Calculated properties

thermal ALD of HfSi on Si-terminated HfSi(210) (axes b < c < a) from HfCpCl3, then SiCl4, then H2, doses: 10 Pa for 2 s then 100 Pa for 10 s then 100 Pa for 10 s, with 5 s purges
functional: a mean-field microkinetic model on rev-vdW-DF2 (worse than guessing on published processes)
remark: this model missed its lab check; the model has no sink for the precursor's carbon, so any that stays limits growth; some by-products' volatility is assumed; no growth of HfSi, with solid SiC favoured; that may be false, as this functional puts deposition too far uphill
net Hf growth per cycle at 300 °C: 0.00 atoms/nm²
net Si growth per cycle at 300 °C: 0.00 atoms/nm²